{"compound": "hydroxylated monoclinic ZrO2(-111), with 4.5 bridging OH per nm²", "system": "surface Zr atom (bonded to 6 O, and to I of the adsorbate; 1.7 Å below the adsorbate-free surface's top heavy atom) beside reacted HI (split into I (on Zr) and H (on O)), coverage 0.75 per nm²", "method": "HSE06 ΔSCF on r²SCAN+rVV10 geometries", "remark": "its lab check passed, but had no case like this; other products may be lower; less sure for a transition metal in a compound", "Zr 3d5/2 chemical shift referenced to the substrate's own Zr 3d5/2 line [eV]": 0.04}